At the r2SCAN+rVV10 level, Fddd TiGe2 (111) on a Pnnm FeP2 (010) substrate (remark: this method failed a lab check: work of separation) shows a work per unit area to separate the interface into two free surfaces of 1.76 J m⁻².